Calculated properties

1. orthorhombic dinickel germanide: DFT-r2SCAN enthalpy of formation -0.26 eV per atom; vs experiment: formation enthalpy -0.38 eV/atom (298 K)
2. ZrC (B1) for C richness = 0: our DFT code (PBE, five facets) fractional area of the dominant facet family 73.3 %, avg. workfunction 4.18 eV, mean surface stress 2.04 N/m
3. Ti3Ge (P-62m): DFT-r2SCAN density 5.33 g/cc, E_compound − E_competing phases 132 meV per atom, cohesive energy per atom 4.85 eV per atom, DOS at E_F 0.66 per eV per atom
4. Ge grown at 900 °C and doped with Ga to 10^19.92 cm⁻³: VASP (PBEsol) common logarithm of the number of holes per cubic centimeter 19.92, base-10 logarithm of the equilibrium solubility in cm⁻³ 20.96, dopant supersaturation -0.765 eV
5. negatively charged NV center in diamond with back-site silicon, a strain of (+0.1%, +0.1%, 0%) and isotopic abundances of 0.53% ¹³C and 10% ²⁹Si: our DFT code (PBE, 216 sites) and PyCCE a_iso(¹³C) at C1 129 MHz, nuclear memories per centre 0.278, T_2* 3.58 µs, T_2 1.83 ms
6. UCoSb2 (C2/m): DFT-r2SCAN density 9.74 g/cc, E_compound − E_competing phases 204 meV per atom, cohesive energy per atom 4.07 eV per atom, DOS at E_F 0.64 per eV per atom
7. Ta6AsSe (P21/m): DFT-r2SCAN net magnetic moment μ 0.00 μB/atom
8. iron oxychloride (FeOCl) (Pmmn): r²SCAN+U+rVV10 max. atomic moment 3.89 Bohr magnetons, saturation magnetisation μ_0M_s 0.00 T, energy gain of the FM state over the most stable alternative spin configuration -112 meV per magnetic atom
9. PdSn3 (Cmce): r²SCAN+rVV10 enthalpy of formation -0.25 eV per atom
10. sodium-doped Cu2O with a dopant concentration of 10^19.9 cm⁻³, annealed at 600 °C after growth at 700 °C, an anion share of 0.6 and a hydrogen partial pressure of 10^−2 bar: our DFT code (r²SCAN) (remark: hydrogen from H2 or its compound with the anion, whichever gives it the lower chemical potential) acceptor binding energy 0.145 eV, decimal logarithm of the compensation charge density in cm⁻³ 14.71
11. RbNa2Bi(111) surface (Fm-3m): r²SCAN+rVV10 ionization energy calculated with the slab's functional 1.91 eV, EA (slab functional) 1.34 eV
12. Ca–P in 8 nm of Al2Ga17In17N36: HSE06 with charge correction, with the valence edge from PBE+U shifted to HSE06 transition level referenced to the VBM 0.8401 eV
13. LaTeCl (Pnma): r²SCAN+rVV10 net magnetic moment μ 0.00 μB/atom
14. KSrAl5Ge (P4/nmm): r²SCAN+rVV10 volume 23.3 Å³/atom
15. K4ZnP2 (R-3m): r²SCAN+rVV10 density 2.02 g/cc, E_compound − E_competing phases -60 meV per atom, cohesive energy per atom 2.30 eV per atom
16. ScAlF6 (R-3): DFT-PBEsol volume 13.8 Å³/atom